Calculated properties

PBE0-D3(BJ)//ωB97X-D3(BJ) gives gaseous MoCl5⁻ (triplet, anion of: molybdenum pentachloride) (remark: the singlet is spin-contaminated, so the true gap is probably about twice this) a singlet–triplet electronic energy gap (ES − ET) of 0.36 eV. LDA gives antipolar orthorhombic Hf0.5Zr0.5O2 (Pbca) with 6.25 cat.% La, 6.25 cat.% Sc and charge-compensating oxygen vacancies (3.12% of O sites) (zero stress, one Hf14Zr14La2Sc2O62 special quasirandom structure (SQS)) (remark: not checked against measurements) a minimum pseudocubic lattice parameter of 4.985 Å, a length of the middle pseudocubic axis of 5.065 Å and a longest pseudocubic lattice constant of 5.208 Å. HSE06 + Boltzmann transport with a constant mean free path gives PdSn [Pnma] (r2SCAN-relaxed structure, b < a < c) (remark: the same calculation in r2SCAN missed its lab check; a component's sign depends on the scattering that is assumed) an ordinary low-field Hall coefficient RH for B ∥ a at 295 K (negative for electrons) of 0.240 ×10⁻¹⁰ m³/C, a weak-field ordinary Hall coefficient at 295 K with the magnetic field along the b axis of -4.83 ×10⁻¹⁰ m³/C, an initial slope dρ_H/dB of the ordinary Hall resistivity at 295 K for B ∥ c (negative if electron-like) of -0.192 ×10⁻¹⁰ m³/C and an ordinary ⟨RH⟩ (295 K, B → 0, orientation average) of -1.59 ×10⁻¹⁰ m³/C. scalar-relativistic LDA gives the Rb + Xe system (two neutral atoms in free space) (spin-polarized (unrestricted), lowest state found) (remark: unlike r2SCAN's) a net number of unpaired electrons at 0.5 Å of 3 and a net number of unpaired electrons at 1.1 Å of 1. optB88-vdW//r2SCAN+rVV10 predicts that the reaction [C4H3N]H* + HfCp(NMe2)3 → [C4H3N]Hf(C5H5)(NMe2)2* + HNMe2 (HfCp(NMe2)3 = (cyclopentadienyl)tris(dimethylamido)hafnium) at a full inhibitor layer of pyrrole (bound by pyrrole → C4H4N* + ½ H2; 4.7 per nm²), less one molecule per cell, on W(110) (clean surface) (1.48 nm² surface unit cell) (remark: not checked against measurements) has an E(adsorbed products) − E(separated reactants) of -0.71 eV and a ΔEr for non-interacting reactants going to non-interacting products of -0.40 eV. r2SCAN on r2SCAN+rVV10 geometries gives one HCl molecule in a-SiCN:H with 39 at.% H (modeled as Si36N22C28H54) (bottleneck geometry for a single cell: centre to nearest atom of the empty glass 1.8 Å, shortest guest–glass separation H···H 1.83 Å) (remark: not checked against measurements; the glass is a bond-switching model; for the intact gas, which may also react with the glass; what the saddle joins is unconfirmed; the top is approximate, as no saddle converged) an ETS − E_gas for permeation (TS: highest point of the easiest path through the glass, gas: free-gas reference state) of 0.31 eV and an overall diffusion barrier along the optimal minimum-energy path (MEP) through the glass, referenced to the lowest-energy site of 0.55 eV. ωB97M-V without VV10//ωB97X-D3(BJ) gives gaseous Ru(cod) (name: (1,5-cyclooctadiene)ruthenium) a dipole moment μ of 1.85 D. PBEsol on r2SCAN+rVV10 geometries predicts that a perovskite-type SrTiO3/SrZrO3 superlattice with (001) interfaces (1 and 1 cation planes in turn, stress-free, space group Pc, pseudocubic axes a ≤ b) (remark: not checked against measurements) has a ⟨Z*aa⟩ of Zr of 6.01 e, an average Born effective charge of Zr along the b axis of 6.01 e, a mean cc component of the Born effective charge tensor of Zr of 6.48 e, a ⟨Z*aa⟩ of O of -2.84 e, an average Born effective charge of O along the b axis of -2.84 e and a mean cc component of the Born effective charge tensor of O of -2.98 e. r2SCAN gives an O atom (bonded to 1 In, 1 Ga and 2 Zn; to 1 In, 1 Ga and 1 Zn without the defect; 2.94 Å from the defect) at interstitial H (charge -1; as H on metal; nearest metals Ga at 1.6 Å, Ga at 2.2 Å, In at 2.2 Å, Ga at 2.8 Å and Zn at 3.0 Å) in amorphous InGaZnO4 quenched at 270 K/ps (remark: such values missed their lab check; a learned potential made the glass; usually not the lowest form at this charge) an electric quadrupole coupling constant C_Q of the O-17 nucleus of 3.83 MHz and an EFG tensor asymmetry of 0.42. optB86b-vdW on r2SCAN geometries predicts that Mo(Ni) in nickel monosilicide [Pnma] (element-rich limits at μi = μi(pure element) or where a vacancy formation energy reaches zero, other compounds neglected) (remark: not checked against measurements) has a dissolution energy of Mo from bulk Mo (Ni-rich) of 1.45 eV and a dissolution energy of Mo from bulk Mo (Si-rich) of 0.46 eV. r2SCAN + a Boltzmann size-effect model predicts that ZrIr [Cmcm] (J ⟂ [100] within the (001) surface plane, single crystal, Fuchs-Sondheimer-type diffuse surfaces with p = 0) (remark: not checked against measurements; its bulk resistivity comes from a calculation that missed its lab check) has a 295 K resistivity of a square nanowire, 5 nm × 5 nm cross-section of 159 μΩ cm, a 295 K resistivity of a square nanowire, 10 nm × 10 nm cross-section of 101 μΩ cm and a 295 K resistivity of a square nanowire, 20 nm × 20 nm cross-section of 71.2 μΩ cm. rev-vdW-DF2 gives the elementary step O2* → 2O* on Rh(111) in the presence of 3.0 CH2CHCH2* per nm² (1.01 nm² surface supercell) an oxygen–oxygen distance in the transition structure (bond being broken) of 1.63 Å, an imaginary frequency of the transition state (magnitude, rigid slab) of 380 1/cm, a Q_ads^TS (Bader, net) of -0.96 e and a ΔZPE‡ (forward) of -0.03 eV. HSE06 ΔSCF on r2SCAN+rVV10 geometries predicts that a C atom (bonded to 2 H, N and C; one of 6 alike) of gaseous tris(diethylamido)gallium (Ga(NEt2)3) (isolated molecule) (remark: its lab check passed, but lacked some of these elements) has a C 1s ionization potential (IP, relative to vacuum, aligned to one experimental line) of 290.89 eV and a C 1s BE shift from C with 4 bonded H neighbors in CH4 vapor of 0.05 eV. r2SCAN+rVV10 on rescaled rev-vdW-DF2 geometries predicts that Ge in place of one Si atom in the top plane of the Si-terminated MnP-type RhSi(011) surface (b < a < c setting) (remark: the same calculation in rev-vdW-DF2 missed its lab check on pure metals) has a Ge-for-Si substitution energy vs. solid germanium and silicon of 0.21 eV and a segregation energy relative to the equivalent site 4.2 Å below the surface (negative if this site is favored) of -0.43 eV. detailed balance with unit sticking on optB88-vdW//rev-vdW-DF2 predicts that CH2CCH2 adsorbed on N-terminated ε-TaN(10-11) (remark: the same calculation in rev-vdW-DF2 missed its lab check on binding energies) has a log₁₀ of the desorption rate coefficient in s⁻¹ at 200 °C of -17.6, a log₁₀ of the desorption rate coefficient in s⁻¹ at 300 °C of -11.4 and a log₁₀ of the desorption rate coefficient in s⁻¹ at 400 °C of -7.0. RPBE//r2SCAN+rVV10 predicts that the reaction La* + SiBr4(g) → [1 Si in La's place, with 1 Br adsorbed]* + LaBr3(g) at a top La atom (originally bonded to 6 O) on bare hexagonal La2O3(0001) (1.20 nm² cell) (remark: not checked against measurements) has a reaction energy of the conversion of -1.66 eV. scalar-relativistic Hartree-Fock gives the V + Sb system (two neutral atoms in free space) (lowest state identified, atoms colliding head-on, vs. initial relative kinetic energy) (remark: not checked against measurements) a minimum internuclear distance at a collision energy of 1 eV of 2.270 Å, a minimum internuclear distance at a collision energy of 3 eV of 2.063 Å, a minimum internuclear distance at a collision energy of 10 eV of 1.755 Å, a minimum internuclear distance at a collision energy of 30 eV of 1.451 Å, a minimum internuclear distance at a collision energy of 100 eV of 1.141 Å and a minimum internuclear distance at a collision energy of 300 eV of 0.861 Å. DD-r2SCAN predicts that Li(Al) in 2H-aluminum nitride (most stable geometry for each charge state) (remark: not checked against measurements) has a minimum principal component of the elastic dipole tensor for q = 0 (positive = expansive) of 4.1 eV, a P2 (q = 0), elastic dipole tensor eigenvalue with P1 ≤ P2 ≤ P3 (positive for expansion) of 5.9 eV and a highest principal component of the elastic dipole tensor, P_max (charge state 0, positive for expansion of the host) of 9.1 eV. PBEsol gives Nb3Se4 [P63/m] (relaxed using the r2SCAN functional) a G/A (ballistic) across (0001) of 0.291 ×10¹⁵ S/m², a G/A (ballistic) across (10-10) of 0.0655 ×10¹⁵ S/m², a G/A (ballistic) across (11-20) of 0.0646 ×10¹⁵ S/m² and a G/A (ballistic) across (10-11) of 0.271 ×10¹⁵ S/m². PBE0-D3(BJ)//ωB97X-D3(BJ) predicts that the gas-phase reaction Ru(C2H5)Cp(CO)2 + cyclo[NHSiH2NHSiH2] → Ru(NHSiH2NHSiH2CH2CH3)Cp(CO)2 (second reactant: a molecular model of a silazane ring of two Si; surface modeled: silicon nitride) (remark: not checked against measurements; a structure keeps a stray imaginary mode) has an activation enthalpy ΔH‡ at 298 K for the singlet pathway from isolated reactants of 193.0 kJ/mol. r2SCAN+rVV10//rev-vdW-DF2 gives HCOO adsorbed on Mo(110) (1.12 nm² surface supercell) (remark: at best metastable in rev-vdW-DF2; a forced packing, past saturation) a mean energy of formation per adspecies at a surface density of 12.5 nm⁻², relative to H2O(g), CH4(g) and H2(g) of 1.46 eV. r2SCAN with HSE06 band edges predicts that S(O) in cubic yttria [Ia-3] (remark: the host's gap may be too narrow; the carriers probably lie mostly on the host's atoms) has a transition level (2+/0) above Ev of 1.67 eV and a transition level (2+/0) below Ec of 3.98 eV. rev-vdW-DF2//r2SCAN+rVV10 predicts that the reaction RuCpEt(CO)2 → Ru(C5H5)Et(CO)* + CO (RuCpEt(CO)2 = dicarbonyl(cyclopentadienyl)(ethyl)ruthenium) at a full inhibitor layer of acetic acid (bound by AcOH + OH* → C2H3O2* + H2O; 0.7 per nm²) on model SiOCH: methylated a-SiO2, 2.8 Si-CH3 nm⁻², 1.4 OH nm⁻² (1.45 nm² surface unit cell) (remark: not checked against measurements; one patch of a glass that a learned potential made; the slab may have a lower form) has an E(adsorbed products) − E(separated reactants) of 1.55 eV and a ΔEr for non-interacting reactants going to non-interacting products of 1.78 eV. r2SCAN+rVV10 predicts that hydroxylated anatase TiO2 (001) (4.7 terminal OH nm⁻²) loaded with 4.7 HCl nm⁻² (surface unit cell of 1.28 nm²) (remark: from a provisional projection) has an average Cl–Ti ICOHP of added Cl bonded to 1 Ti of -3.02 eV and a ⟨ICOBI⟩(Cl–Ti), added Cl, CN_Ti = 1 of 0.58.